Within DFT-PBEsol, TaRuGe (space group P-6m2) is found to have a volume of 15.1 Å³/atom.
Within rMS-RPBEl, a Te dopant on a Se site (site 4 of 7) in HfSn3SSe7 (space group P3m1) (1 of 21 replaced) (remark: doubtful: it includes the strain energy of another functional's geometry) is found to have a substitution energy of 0.41 eV.
The (110) surface of HfPd2Cu (space group P4/mmm) (thickness t = 9.4 Å) was studied in DFT (r2SCAN), where its mean distance to the nearest neighbour equals 2.658 Å, its distance between the film's outermost nuclei equals 7.195 Å and its shortest distance between two atoms equals 2.629 Å.
Ti6Ge2Pt (space group P-62m) was studied in HISS, where its volume equals 16.1 Å³/atom.
Within DFT (r2SCAN), a Br dopant on a Se site (site 3 of 3) in Ti5Se8 (space group C2/m) (1 of 16 replaced) is found to have a substitution energy of 0.28 eV.
Within PET-MAD-S 1.6 (machine-learned potential), a neutral vacant Ga site (5-fold site) in LaZnGa3 (space group P-1) (30 atoms per supercell, pure elements as reference) is found to have a formation energy of 0.68 eV.
Within mBEEF, Cu3In (space group I4/mmm) is found to have a computed band gap of 0.00 eV.
Within hybrid DFT (HSE06), the (110) surface of Zr4PdAu (space group P4/mmm) (thickness t = 7.0 Å) is found to have a work function of 3.68 eV.
Within r2SCAN+SOC, a Pt dopant on an Ag site (site 1 of 3) in Ba2Ag4Zn3Ga (space group C222) (1 of 12 replaced) (remark: doubtful: it includes the strain energy of another functional's geometry) is found to have a substitution energy of -1.09 eV.
Within DFT (LDA), a neutral vacant Cd site (site 2 of 4) in MgCd2S3 (space group Cm) (36 atoms per supercell, pure elements as reference) (remark: doubtful: it includes the strain energy of another functional's geometry) is found to have a formation energy of 4.49 eV.
Within DFT (r2SCAN), a Sc dopant on a Zr site (7-fold site) in Zr5InPb3 (space group P63/mcm) (1 of 20 replaced) is found to have a lattice constant a of 8.904 Å, a lattice constant c of 6.019 Å, a mean distance from the doped site to its 7 nearest neighbours of 3.022 Å and a change in volume per atom of 0.071 %.
Within MS-PBEl, Y7TaIr6Au2 (space group I4mm) (close dopant pair) is found to have a density of states within about 0.4 eV of the Fermi level of 0.559 states/eV per atom.
Within r2SCAN+SOC, Hf2Au8Zn (space group C2/m) is found to have a density of states within about 0.4 eV of the Fermi level of 0.295 states/eV per atom.
A Zn dopant on a Ga site in CrCo2Ga (space group Fm-3m) (1 of 8 replaced) was studied in DFT (r2SCAN), where its lattice constant a equals 5.670 Å, its mean distance from the doped site to its 8 nearest neighbours equals 2.465 Å and its change in volume per atom equals -0.175 %.
The (110) surface of HfV2WN2 (space group P4mm) (thickness t = 8.7 Å) was studied in DFT (r2SCAN), where its surface energy equals 2.00 J/m2.
Within DFT-PBEsol, a La dopant on a Sr site (14-fold site) in Sr5As3 (space group P63/mcm) (1 of 30 replaced) is found to have a density of states within about 0.4 eV of the Fermi level of 0.310 states/eV per atom.
MgZrPdAg (space group F-43m) was studied in DFT-PBEsol, where its volume equals 17.7 Å³/atom.
A Ca dopant on a Sr site in SrRh2B2N (space group I4/mmm) (1 of 5 replaced) was studied in hybrid DFT (HSE06) (remark: doubtful: it includes the strain energy of another functional's geometry), where its substitution energy equals -0.21 eV.
A neutral vacant Ag site in RhAg2In (space group P4/mmm) (calculated in a cell of 32 atoms) was studied in DFT (r2SCAN), where its density of states within about 0.4 eV of the Fermi level equals 0.278 states/eV per atom.
Within DFT-PBEsol, the (100) surface of VW (space group Cmmm) (thickness t = 4.6 Å) is found to have a surface energy of 3.83 J/m2.
A neutral Nb antisite on the Hf site (site 1 of 2) in Hf3NbTi2C6 (space group C2/m) (calculated in a cell of 24 atoms) was studied in DFT-PBEsol, where its density of states within about 0.4 eV of the Fermi level equals 0.242 states/eV per atom.
A Sb dopant on a Ti site in ZrTi2N4 (space group Cmcm) (1 of 12 replaced) was studied in MACE-MPA-0 (machine-learned potential), where its substitution energy equals 5.14 eV.
A Si dopant on a B site in dolomite-type MnB2SnO6 (1 of 8 replaced) was studied in DFT-PBEsol, where its net spin moment of the cell equals 19 μB and its largest spin moment on one atom equals 4.222 μB.
Within r2SCAN+rVV10, RhMn3Se8 (space group P-3m1) is found to have an elastic constant C13 of 29.41 GPa, an elastic constant C33 of 41.79 GPa, an elastic constant C44 of 14.38 GPa, a largest spin moment on one atom of 3.350 μB and a Poisson's ratio (Hill average) of 0.313.